Simulation summary

| Compound | Case | Theory | Remark | Result |
|---|---|---|---|---|
| perovskite (SrTiO3)_4 containing 1 substitutional Hf at Ti positions | (111) film clamped to the lattice of SrRuO3, space group P1, pseudocubic axes a ≤ b ≤ c | DFT-PBEsol | not checked against measurements; for one orientation of the dopants | lattice constant a 3.907 Å; lattice constant b 3.917 Å; lattice constant c 3.948 Å; volume per formula unit 60.40 Å³; mean bond angle at the anions that join octahedra 166.0 degrees; largest deviation of a cell angle from 90° 0.9 degrees |
| AlN with 8.33% cation-site La doping in the layered-hexagonal (h-BN-type) phase, layers held planar | epitaxially strained to the (0001) plane of the wurtzite phase at -3% biaxial strain, single Al44La4N48 SQS | DFT (LDA) | not checked against measurements | lattice constant a 3.067 Å; lattice constant c 5.357 Å |
| cadmium-doped wurtzite ZnO (50% of cation sites) | σ = 0, single SQS configuration, Zn24Cd24O48 | r²SCAN+rVV10 | not checked against measurements | lattice constant a 3.419 Å; lattice constant c 5.404 Å |
| rs-GaN with 16.7 cation% Lu | σ = 0, single SQS configuration, Ga40Lu8N48 | DFT (r2SCAN) | not checked against measurements | lattice constant a 4.331 Å |
| wurtzite Al0.75Sc0.25N with Y on 8.33% of the cation sites | (0001) film at -1% biaxial strain, one quasi-random Al32Sc12Y4N48 cell | r²SCAN+rVV10 | not checked against measurements | lattice constant a 3.251 Å; lattice constant c 5.089 Å |
| perovskite (SrHfO3)_8 containing 2 substitutional Ca at Sr positions | stress-free crystal modeled by one SQS with P21/m symmetry, pseudocubic lattice constants a ≤ b ≤ c | DFT-PBEsol | not checked against measurements | lattice constant a 4.043 Å; lattice constant b 4.045 Å; lattice constant c 4.059 Å; volume per formula unit 66.37 Å³; mean bond angle at the anions that join octahedra 153.5 degrees; largest deviation of a cell angle from 90° 0.8 degrees |
| Al0.75Sc0.25N with 8.33% cation-site La doping in the layered-hexagonal (h-BN-type) phase, layers held planar | epitaxially strained to the (0001) plane of the wurtzite phase at 0% biaxial strain, single Al32Sc12La4N48 SQS | DFT-PBEsol | not checked against measurements | lattice constant a 3.297 Å; lattice constant c 4.650 Å |
| Y,Sc-codoped polar orthorhombic (Pca2_1) ZrO2 with Y on 3.12% and Sc on 3.12% of the cation sites and compensating vacancies on 1.56% of the O sites | σ = 0, single SQS configuration, Zr30YScO63 | r²SCAN+rVV10 | not checked against measurements | lattice constant a 5.270 Å; lattice constant b 5.071 Å; lattice constant c 5.104 Å |